Relaxed structures from a DFT study of N on O's site next to Si on Y's site in Y2O3 (Ia-3)

They can include metastable forms, forms that only their symmetry keeps from distorting, and reference structures, such as a clean host or a free molecule. Many lattices were held, and may come from another functional. Learned potentials proposed many of the starting structures, and made any amorphous part.

A supercell with the defect (1 N, 47 O, 1 Si and 31 Y atoms, charge +3, net moment 1 μB), relaxed in r2SCAN:
80
Lattice="0 10.6089 0 0 0 -10.6089 -10.6089 0 0" pbc="T T T"
Y -2.676 2.322 -10.583
Y -7.877 3.124 -10.551
Y -0.021 5.329 -10.576
Y -0.124 10.491 -10.591
O -6.898 1.387 -9.64
O -3.832 3.934 -9.563
O -9.116 6.69 -9.545
O -1.541 9.24 -9.548
O -6.376 9.138 -9.315
O -1.054 1.491 -9.213
O -9.555 3.806 -9.222
O -4.251 6.801 -9.249
O -3.975 1.034 -9.121
O -6.692 4.29 -9.131
O -1.377 6.37 -9.111
O -9.277 9.606 -9.094
Y -5.299 2.678 -8.303
Y -10.606 7.949 -8.279
Y -2.98 5.301 -7.96
Y -7.637 10.597 -7.976
Y -2.32 0.014 -7.94
Y -8.309 5.327 -7.929
Y -5.304 7.943 -7.662
Y -10.601 2.655 -7.599
O -1.362 4.248 -6.787
O -6.673 6.342 -6.792
O -3.907 9.531 -6.829
O -9.224 1.037 -6.688
O -6.342 1.5 -6.69
O -4.251 3.786 -6.693
O -9.545 6.831 -6.651
O -1.002 9.138 -6.65
O -3.807 6.669 -6.359
O -6.794 9.221 -6.398
O -1.456 1.347 -6.277
O -9.094 3.916 -6.32
Y -7.894 2.32 -5.369
Y -5.243 10.559 -5.389
Y -2.662 2.991 -5.306
Y -10.603 5.331 -5.293
Y -5.282 5.283 -5.323
Y -7.88 7.596 -5.308
Y -2.636 8.26 -5.304
Y -0.034 10.579 -5.32
O -3.864 1.367 -4.263
O -6.779 3.849 -4.237
O -1.48 6.681 -4.246
O -4.233 9.105 -3.951
O -8.682 9.399 -3.974
O -1.033 3.795 -3.927
O -6.323 6.743 -3.943
O -6.79 0.777 -3.827
O -3.926 4.234 -3.8
O -9.212 6.406 -3.797
O -1.303 9.566 -3.79
O -9.471 1.492 -3.673
Y -5.275 2.668 -2.978
Si -7.802 10.379 -2.987
Y -10.585 7.959 -2.902
Y -7.616 5.298 -2.662
Y -2.339 5.345 -2.66
Y -2.999 10.605 -2.662
N -8.994 1.021 -2.445
Y -5.305 7.931 -2.361
Y -0.149 2.771 -2.265
O -6.918 9.692 -1.79
O -1.362 1.071 -1.47
O -9.237 4.175 -1.467
O -3.946 6.381 -1.524
O -4.258 1.495 -1.384
O -6.33 3.845 -1.375
O -1.067 6.793 -1.375
O -9.705 9.031 -1.227
O -6.815 6.735 -1.081
O -3.906 9.246 -1.068
O -1.54 3.967 -1.024
Y -5.318 0.046 -0.005
Y -5.288 5.35 -0.014
Y -2.682 7.624 -0.008
Y -8.036 8.296 -0.017

A supercell with the defect (1 N, 47 O, 1 Si and 31 Y atoms, charge +3, net moment 1 μB), relaxed in HSE06:
80
Lattice="0 10.6089 0 0 0 -10.6089 -10.6089 0 0" pbc="T T T"
Y -2.671 2.319 -10.583
Y -0.02 5.328 -10.575
Y -0.134 10.474 -10.586
Y -7.867 3.138 -10.539
O -6.896 1.393 -9.633
O -3.83 3.935 -9.56
O -9.12 6.688 -9.542
O -1.546 9.235 -9.545
O -6.379 9.146 -9.314
O -1.052 1.485 -9.214
O -9.55 3.811 -9.219
O -4.248 6.799 -9.247
O -3.971 1.039 -9.125
O -6.686 4.291 -9.127
O -1.377 6.368 -9.114
O -9.277 9.599 -9.092
Y -5.292 2.681 -8.301
Y -10.607 7.944 -8.279
Y -2.981 5.302 -7.958
Y -7.634 10.595 -7.976
Y -2.321 0.013 -7.943
Y -8.309 5.33 -7.927
Y -5.302 7.944 -7.659
Y -10.601 2.657 -7.599
O -1.362 4.246 -6.784
O -6.673 6.345 -6.787
O -3.908 9.533 -6.826
O -9.225 1.041 -6.683
O -6.342 1.499 -6.693
O -4.247 3.789 -6.69
O -9.544 6.829 -6.65
O -1.01 9.14 -6.654
O -3.81 6.671 -6.36
O -6.788 9.22 -6.399
O -1.457 1.35 -6.287
O -9.093 3.918 -6.327
Y -7.889 2.323 -5.38
Y -5.244 10.558 -5.388
Y -2.66 2.995 -5.306
Y -10.601 5.331 -5.291
Y -5.28 5.284 -5.323
Y -7.876 7.592 -5.307
Y -2.637 8.261 -5.303
Y -0.047 10.58 -5.333
O -3.867 1.368 -4.259
O -6.77 3.845 -4.236
O -1.478 6.68 -4.246
O -4.232 9.105 -3.95
O -8.686 9.398 -3.979
O -1.035 3.798 -3.923
O -6.327 6.737 -3.941
O -6.798 0.778 -3.843
O -3.923 4.235 -3.802
O -9.212 6.405 -3.796
O -1.306 9.565 -3.796
O -9.476 1.499 -3.679
Y -5.267 2.677 -2.978
Si -7.806 10.383 -3.001
Y -10.589 7.956 -2.899
Y -7.611 5.298 -2.66
Y -2.334 5.345 -2.659
Y -3.005 10.605 -2.661
N -9.004 1.03 -2.476
Y -5.304 7.928 -2.359
Y -0.15 2.773 -2.262
O -6.925 9.695 -1.806
O -1.36 1.071 -1.464
O -9.234 4.168 -1.459
O -3.944 6.381 -1.522
O -4.254 1.494 -1.383
O -6.328 3.852 -1.372
O -1.072 6.784 -1.376
O -9.723 9.01 -1.212
O -6.81 6.737 -1.08
O -3.914 9.245 -1.067
O -1.534 3.962 -1.028
Y -5.316 0.052 0.001
Y -5.283 5.352 -0.012
Y -2.683 7.618 -0.007
Y -8.043 8.295 -0.016

A supercell with the defect (1 N, 47 O, 1 Si and 31 Y atoms, charge +3, net moment 1 μB), relaxed in PBEsol:
80
Lattice="0 10.6089 0 0 0 -10.6089 -10.6089 0 0" pbc="T T T"
Y -2.674 2.318 -10.583
Y -0.019 5.329 -10.576
Y -0.132 10.483 -10.589
Y -7.868 3.135 -10.54
O -6.884 1.397 -9.625
O -3.836 3.933 -9.558
O -9.125 6.693 -9.542
O -1.537 9.236 -9.545
O -6.38 9.146 -9.313
O -1.058 1.483 -9.211
O -9.55 3.818 -9.216
O -4.246 6.795 -9.245
O -3.972 1.037 -9.127
O -6.689 4.293 -9.131
O -1.379 6.371 -9.118
O -9.276 9.6 -9.099
Y -5.296 2.68 -8.304
Y -10.607 7.946 -8.284
Y -2.986 5.302 -7.957
Y -7.63 10.595 -7.978
Y -2.319 0.013 -7.942
Y -8.316 5.328 -7.926
Y -5.303 7.943 -7.655
Y -10.602 2.658 -7.595
O -1.365 4.245 -6.778
O -6.675 6.344 -6.785
O -3.906 9.528 -6.821
O -9.224 1.042 -6.689
O -6.343 1.496 -6.69
O -4.248 3.794 -6.691
O -9.544 6.822 -6.654
O -1.011 9.143 -6.657
O -3.816 6.672 -6.361
O -6.785 9.219 -6.404
O -1.456 1.35 -6.287
O -9.1 3.914 -6.325
Y -7.891 2.316 -5.376
Y -5.245 10.557 -5.386
Y -2.661 2.998 -5.304
Y -10.602 5.33 -5.29
Y -5.283 5.284 -5.321
Y -7.879 7.59 -5.309
Y -2.638 8.265 -5.301
Y -0.045 10.579 -5.336
O -3.869 1.37 -4.259
O -6.772 3.848 -4.234
O -1.475 6.683 -4.243
O -8.696 9.387 -3.99
O -1.039 3.805 -3.919
O -6.327 6.74 -3.94
O -4.228 9.11 -3.949
O -6.794 0.781 -3.838
O -3.924 4.234 -3.804
O -9.211 6.408 -3.803
O -1.306 9.564 -3.8
O -9.482 1.492 -3.683
Y -5.271 2.674 -2.981
Si -7.816 10.375 -2.987
Y -10.588 7.958 -2.909
Y -7.609 5.299 -2.66
Y -2.331 5.346 -2.658
Y -3.006 10.607 -2.661
N -9.02 1.023 -2.46
Y -5.303 7.93 -2.355
Y -0.148 2.773 -2.257
O -6.916 9.68 -1.785
O -1.369 1.076 -1.462
O -9.233 4.172 -1.458
O -3.941 6.384 -1.516
O -4.254 1.491 -1.384
O -6.328 3.853 -1.374
O -1.068 6.79 -1.377
O -9.705 9.027 -1.227
O -6.805 6.735 -1.081
O -3.909 9.245 -1.068
O -1.533 3.967 -1.023
Y -5.314 0.051 0
Y -5.284 5.351 -0.013
Y -2.682 7.617 -0.007
Y -8.038 8.298 -0.015

A supercell with the defect (1 N, 47 O, 1 Si and 31 Y atoms, charge +3, net moment 1 μB), relaxed in RPBE:
80
Lattice="0 10.6089 0 0 0 -10.6089 -10.6089 0 0" pbc="T T T"
Y -2.679 2.322 -10.582
Y -7.886 3.111 -10.56
Y -0.021 5.33 -10.575
Y -0.116 10.502 -10.594
O -6.923 1.372 -9.651
O -3.832 3.935 -9.566
O -1.543 9.25 -9.558
O -9.112 6.687 -9.55
O -4.256 6.803 -9.253
O -6.371 9.126 -9.316
O -1.048 1.501 -9.217
O -9.563 3.795 -9.23
O -3.981 1.029 -9.112
O -6.698 4.284 -9.133
O -1.377 6.37 -9.104
O -9.279 9.611 -9.089
Y -5.304 2.679 -8.303
Y -10.605 7.95 -8.28
Y -2.981 5.3 -7.96
Y -7.639 10.595 -7.976
Y -2.318 0.017 -7.942
Y -8.31 5.323 -7.932
Y -5.305 7.941 -7.664
Y -10.6 2.654 -7.599
O -1.36 4.25 -6.795
O -6.673 6.335 -6.801
O -3.907 9.532 -6.838
O -9.225 1.032 -6.69
O -6.339 1.507 -6.687
O -4.257 3.777 -6.691
O -9.549 6.837 -6.65
O -0.997 9.133 -6.647
O -3.801 6.665 -6.355
O -6.797 9.223 -6.397
O -1.461 1.343 -6.273
O -9.087 3.918 -6.318
Y -7.892 2.32 -5.368
Y -5.24 10.557 -5.39
Y -2.661 2.991 -5.306
Y -10.602 5.332 -5.294
Y -5.284 5.282 -5.323
Y -7.88 7.598 -5.311
Y -2.636 8.259 -5.304
Y -0.035 10.575 -5.32
O -3.853 1.363 -4.268
O -1.483 6.68 -4.251
O -6.783 3.854 -4.241
O -4.234 9.097 -3.954
O -8.684 9.402 -3.983
O -1.027 3.789 -3.931
O -6.32 6.752 -3.948
O -6.776 0.786 -3.817
O -3.927 4.237 -3.794
O -9.215 6.405 -3.793
O -1.299 9.572 -3.781
O -9.469 1.502 -3.655
Y -5.276 2.665 -2.979
Si -7.806 10.384 -2.972
Y -10.581 7.963 -2.902
Y -7.618 5.298 -2.663
Y -2.339 5.348 -2.661
Y -2.998 10.605 -2.661
N -8.99 1.038 -2.413
Y -5.305 7.931 -2.36
Y -0.155 2.777 -2.257
O -6.904 9.689 -1.775
O -1.364 1.071 -1.475
O -9.241 4.183 -1.474
O -3.947 6.377 -1.529
O -4.262 1.499 -1.38
O -6.329 3.832 -1.375
O -1.06 6.804 -1.373
O -9.693 9.042 -1.234
O -6.82 6.729 -1.079
O -3.897 9.247 -1.063
O -1.552 3.975 -1.016
Y -5.32 0.045 -0.004
Y -5.292 5.346 -0.017
Y -2.683 7.627 -0.008
Y -8.032 8.295 -0.015
